Calculated properties

formula & space group & system & method & remark & result \\
\hline
Cd3 Se1 Te2 & P3m1 & - & vdW-DF-cx & - & computed electronic band gap 0.31 eV \\
As1 K1 S1 Se1 & Cc & - & PBEsol & - & mean atomic volume 31.0 Å^3/atom \\
Ag1 Ga1 Pd1 Pt1 & I4/mmm & - & SevenNet-l3i5 (machine-learned potential) & - & formation enthalpy -0.44 eV/atom \\
In2 Nb1 Rh4 Ta3 & Amm2 & +0.8% (010) biaxial strain & PET-OMAD-S (machine-learned potential) & without LO-TO splitting & highest-frequency Γ mode without LO–TO splitting 224 cm-1 \\